Zn2Cd2SeS3 in P1, No. 1
functional: HSE06
lowest Γ-point phonon frequency excluding acoustic modes (imaginary reported as negative): 49.75 cm⁻¹